{"compound": "Ba3NiO4", "space_group": "I4/mmm", "method": "DFT-r2SCAN", "crystal density [g/cm³]": 6.422, "mean nearest-neighbor separation [Å]": 2.209, "lattice parameter a [Å]": 6.228, "unit-cell parameter c [Å]": 7.128, "Ni-site bond length averaged over the 4 nearest neighbours [Å]": 1.893}
{"compound": "tetragonal TaSi", "space_group": "I4_1/amd, tetragonal", "method": "DFT-PBEsol", "bulk resistivity × MFP, basal plane [10⁻¹⁶ Ω m²]": 7.910, "c-axis resistivity–mean free path product [10⁻¹⁶ Ω m²]": 8.413}
{"compound": "SiSSe", "space_group": "Ima2", "method": "r²SCAN+D3(BJ)", "remark": "without LO-TO splitting", "ω_max(Γ) [1/cm]": 589}
{"compound": "Y2ScAg3", "space_group": "P4/mmm", "system": "on the lattice of Y2ScCu3", "method": "DFT-HSE06", "density of states within about 0.2 eV of the Fermi energy [states/eV per atom]": 0.493}